We ran GGA-PBEsol on Na on B's site in cubic BAs in F-43m (charge -2, Na relaxed off the site, like an interstitial beside a vacancy) (remark: from a small supercell, whose images affect the defect strongly; rough, as a distortion around the defect is nearly unstable) and found that its Na–B bond-stretching force constant k (3 closest B among the neighbours of Na and of its original site) is 3.4 eV/Å², its Na–As bond-stretching force constant k (3 closest As among the neighbours of Na and of its original site) is 8.4 eV/Å², its Na–As stretching force constant for the 4th to 6th nearest As among the neighbors of Na and of its initial site is 2.7 eV/Å² and its radial force constant for the 7th shortest Na–As contact (counting As atoms neighbouring Na or its unrelaxed site) is 0.1 eV/Å².